## SiC (P63mc), interstitial B at the Si core of the basal 90° Shockley partial, 4H polytype, Burgers vector 1/3⟨1-100⟩, line along ⟨11-20⟩, glide plane (0001), core structure: glide set, with the single-period reconstruction, one defect per 12.3 Å of line
r²SCAN results
remark: not checked against measurements
+1/0 charge-state transition energy at the dislocation core, referenced to the bulk valence band edge: 1.19 eV
0/-1 charge-state transition energy at the dislocation core, referenced to the bulk valence band edge: 1.55 eV
Fermi level above the bulk VBM at which the defect in the bulk changes between charge states +3 and +2: 0.56 eV
Fermi level above the bulk VBM at which the defect in the bulk changes between charge states +2 and +1: 1.12 eV
Fermi level above the bulk VBM at which the defect in the bulk changes between charge states +1 and -1: 2.16 eV